Task: estimate the DFT-PBEsol result for the (1 1 0) face of palladium (Pd) (slab thickness = 11.0 Å).
Answer: DOS near EF (about ±0.2 eV) 2.180 states/eV per atom

Q: What does DFT-PBEsol give for a (1 1 0)-oriented TiMoN surface [I4_1md] (slab thickness = 7.4 Å)?
A: The DOS near EF (about ±0.2 eV) is 0.833 states/eV per atom.

Task: estimate the DFT (LDA) result for NiCu4 [C2/m].
Answer: DOS near EF (about ±0.2 eV) 0.429 states/eV per atom

Task: estimate the AM05 result for the (100) surface of YAlSi [Cmcm] (4.0 Å film).
Answer: DOS near EF (about ±0.2 eV) 0.469 states/eV per atom

Task: estimate the BLYP result for a (1 0 0)-oriented LaFe2AsN surface [Cmcm] (slab thickness = 7.7 Å) (remark: doubtful).
Answer: DOS near EF (about ±0.2 eV) 0.935 states/eV per atom

Q: What does RPBE give for a (1 0 0)-oriented Mo2CoS4 surface [C2/m] (slab thickness = 11.3 Å)?
A: The DOS near EF (about ±0.2 eV) is 0.590 states/eV per atom.

Task: estimate the DFT-r2SCAN result for a (0 1 0)-oriented Zr2NbCN2 surface [Imm2] (slab thickness = 4.5 Å).
Answer: DOS near EF (about ±0.2 eV) 0.413 states/eV per atom

Task: estimate the DFT-PBE result for CoPtSi4 [R-3m].
Answer: DOS near EF (about ±0.2 eV) 0.195 states/eV per atom, Voigt–Reuss–Hill shear modulus 48.71 GPa, Young's modulus (Voigt–Reuss–Hill average) 132.8 GPa, elastic modulus C11 233.2 GPa, elastic modulus C12 111.3 GPa and elastic modulus C13 131.3 GPa

Q: What does WC give for a (11-20) surface slab of Ta2BP (slab thickness of about 8 Å, indexed in the ordered cell, B atoms nearest the surface replaced with C)?
A: The DOS near EF (about ±0.2 eV) is 0.535 states/eV per atom.

Task: estimate the DFT-PBE result for a (11-20)-oriented CoPt2NiSi2 surface [R3m] (slab thickness = 5.8 Å).
Answer: DOS near EF (about ±0.2 eV) 0.830 states/eV per atom

Task: estimate the DFT (LDA) result for AuSe [C2/m].
Answer: DOS near EF (about ±0.2 eV) 0.230 states/eV per atom and average band velocity magnitude at EF 5.842 10⁵ m/s

Task: estimate the DFT (LDA) result for CuSn3O4 [Pmm2].
Answer: DOS near EF (about ±0.2 eV) 0.231 states/eV per atom

Experimentally, Ni3Fe (Pm-3m) has an ordered moment of 2.97 μB (Cu3Au type (L1_2), for Fe, 298 K, neutron diffraction and magnetization).
Q: What does DFT-PBE give for L12 Ni3Fe?
A: The DOS near EF (about ±0.2 eV) is 0.755 states/eV per atom, the average band velocity magnitude at EF is 2.883 10⁵ m/s, the spin polarization ratio near the Fermi energy is -59.61 % and the maximum site-projected spin moment is 2.839 μ_B.

Task: estimate the DFT-PBEsol result for a (1 0 0)-oriented Fe3Ni2 surface [C2/m] (slab thickness = 5.8 Å).
Answer: DOS near EF (about ±0.2 eV) 1.117 states/eV per atom, spin polarization ratio near the Fermi energy -65.45 % and maximum site-projected spin moment 2.776 μ_B

Task: estimate the DFT-PBEsol result for a (0 0 1)-oriented orthorhombic palladium monogermanide surface (slab thickness = 6.3 Å).
Answer: DOS near EF (about ±0.2 eV) 0.520 states/eV per atom

Q: What does DFT-PBE give for the (1 1 1) face of silver (Ag) (slab thickness = 9.6 Å)?
A: The DOS near EF (about ±0.2 eV) is 0.299 states/eV per atom.

Task: estimate the DFT-r2SCAN result for a (1 1 0)-oriented BaSrCa8 surface [P4/m] (slab thickness = 18.6 Å).
Answer: DOS near EF (about ±0.2 eV) 1.257 states/eV per atom

Q: What does WC give for a (0 1 0)-oriented TiNbSi2 surface [Cmmm] (slab thickness = 6.7 Å)?
A: The DOS near EF (about ±0.2 eV) is 0.816 states/eV per atom.

Task: estimate the DFT-PBEsol result for a (100) surface slab of sodium zinc antimonide (NaZnSb) (thickness: approx. 11 Å).
Answer: DOS near EF (about ±0.2 eV) 0.080 states/eV per atom

Q: What does DFT-PBEsol give for a (11-20)-oriented NiAl2 surface [P-3m1] (slab thickness = 4.2 Å)?
A: The DOS near EF (about ±0.2 eV) is 0.579 states/eV per atom.

Task: estimate the PBE+D3(BJ) result for Y2BNBr2 [Cm].
Answer: DOS near EF (about ±0.2 eV) 0.336 states/eV per atom

Task: estimate the vdW-DF-cx result for a (001) surface slab of CaBi2 (thickness: approx. 9 Å) (remark: doubtful).
Answer: DOS near EF (about ±0.2 eV) 0.471 states/eV per atom

Task: estimate the DFT-r2SCAN result for a (001) film of PtCu2Al2 (about 13 Å thick ({110} on the underlying tetragonal axes)).
Answer: DOS near EF (about ±0.2 eV) 0.272 states/eV per atom

Q: What does DFT-PBE give for KIn3 [Fm-3m] (remark: doubtful)?
A: The DOS near EF (about ±0.2 eV) is 0.202 states/eV per atom and the average band velocity magnitude at EF is 7.209 10⁵ m/s.